Calculated properties

crystal; space group; functional; bulk modulus K [GPa]
rhombohedral Ca₂ZrSnN₄; R3̄m; r²SCAN+rVV10; 170
GeSiSe2; P21/m; r²SCAN+rVV10; 30